Calculated properties

## BiCs<sub>2</sub>F<sub>6</sub>(111) (space group Fm-3m), 10.7 Å thick layer
r2SCAN results
mean distance to the nearest neighbour: 2.368 Å
distance between the film's outermost nuclei: 7.718 Å
shortest distance between two atoms: 2.131 Å

## YPtGa4 (space group Cmcm), (110) surface, 8.1 Å film
r2SCAN results
mean distance to the nearest neighbour: 2.610 Å
distance between the film's outermost nuclei: 7.164 Å
shortest distance between two atoms: 2.485 Å

## Co<sub>3</sub>Fe<sub>2</sub>Ge(10-10) (space group P-3m1), 3.4 Å thick layer
r2SCAN results
mean distance to the nearest neighbour: 2.339 Å
distance between the film's outermost nuclei: 2.324 Å
shortest distance between two atoms: 2.213 Å

## CuMg<sub>3</sub>Si<sub>2</sub>Y<sub>3</sub>(10-10) (space group P-62m), 12.4 Å thick layer
r2SCAN results
mean distance to the nearest neighbour: 2.799 Å
distance between the film's outermost nuclei: 11.23 Å
shortest distance between two atoms: 2.682 Å

## CoGe<sub>2</sub>La(001) (space group Cmcm), 10.5 Å thick layer
r2SCAN results
mean distance to the nearest neighbour: 2.579 Å
distance between the film's outermost nuclei: 8.729 Å
shortest distance between two atoms: 2.331 Å

## BeCN2 (space group I-42d), (110) surface, 10.9 Å film
HSE06 results
mean distance to the nearest neighbour: 1.327 Å
distance between the film's outermost nuclei: 9.342 Å
shortest distance between two atoms: 1.175 Å

## In<sub>2</sub>LaRh(001) (space group Cmcm), 11.9 Å thick layer
r2SCAN results
mean distance to the nearest neighbour: 2.728 Å
distance between the film's outermost nuclei: 10.98 Å
shortest distance between two atoms: 2.654 Å

## Sc<sub>3</sub>Se<sub>2</sub>Si(010) (space group C2/c), 11.4 Å thick layer
r2SCAN results
mean distance to the nearest neighbour: 2.668 Å
distance between the film's outermost nuclei: 9.907 Å
shortest distance between two atoms: 2.612 Å

## Y2Sc2AlN5 (space group C2/m), (100) surface, 9.4 Å film
r2SCAN results
mean distance to the nearest neighbour: 2.098 Å
distance between the film's outermost nuclei: 8.121 Å
shortest distance between two atoms: 1.860 Å

## wurtzite CdO(11-20) (space group P6<sub>3</sub>mc), 9.1 Å thick layer
PBEsol results
mean distance to the nearest neighbour: 2.150 Å
distance between the film's outermost nuclei: 7.355 Å
shortest distance between two atoms: 2.105 Å

## ordered CoIn<sub>0.2</sub>Al<sub>0.8</sub>(101) (space group P4/mmm), 5.6 Å thick layer
r2SCAN results
mean distance to the nearest neighbour: 2.448 Å
distance between the film's outermost nuclei: 5.255 Å
shortest distance between two atoms: 2.374 Å

## CdZn2Se2Te (space group P3m1), (11-20) surface, 4.2 Å film
HSE06 results
mean distance to the nearest neighbour: 2.457 Å
distance between the film's outermost nuclei: 2.763 Å
shortest distance between two atoms: 2.386 Å